DFT results

PBEsol on HSE06 geometries predicts that a fluorine dopant on an oxygen site complexed with an yttrium dopant on a zirconium site in ordered Hf0.5Zr0.5O2 [Pc] (polar orthorhombic phase, Hf and Zr in alternate (001) planes, charge +1, spin 1/2, on the O site with 1 Hf and 2 Zr at a mean 2.11 Å, about C1 symmetry, nucleus: Hf with 7 O at 2.09 to 2.24 Å, 2.12 Å from the atom with the most spin) (remark: a lower, rearranged state exists; the isotropic part lacks core polarization) has a Hf-177 isotropic HFCC of -14.0 MHz and a ¹⁷⁷Hf dipolar HFC A_dip (A∥ = A_iso + 2A_dip) of -0.39 MHz.
DD-PBE0 on HSE06 geometries gives a carbon dopant on an oxygen site complexed with a scandium dopant on a hafnium site in baddeleyite-type HfO2 (charge +2, spin 1/2, on the O site with 3 Hf at a mean 2.08 Å, about C1 symmetry, nucleus: Hf with 7 O at 2.07 to 2.21 Å, 2.9 Å from the atom with the most spin) (remark: the isotropic part lacks core polarization) a Hf-177 isotropic HFCC of 18.2 MHz and a ¹⁷⁷Hf dipolar HFC A_dip (A∥ = A_iso + 2A_dip) of 2.03 MHz.
r²SCAN on HSE06 geometries gives a hafnium dopant on a lanthanum site complexed with a vacancy on the lanthanum sublattice in hexagonal La2O3 (charge +1, spin 1/2, about C1 symmetry, nucleus: Hf with 6 O at 2.09 to 2.17 Å, part of the defect, 3.99 Å from the atom with the most spin) (remark: a lower, rearranged state exists; the isotropic part lacks core polarization) a Hf-177 isotropic HFCC of -0.53 MHz and a ¹⁷⁷Hf dipolar HFC A_dip (A∥ = A_iso + 2A_dip) of 0.03 MHz.